Calculated properties

In4Al3Sb7 (space group Imm2), Pb_{In} (site 2 of 2), 1 in 8 / hybrid DFT (HSE06) (remark: doubtful: it includes the strain energy of another functional's geometry) / substitution energy 1.25 eV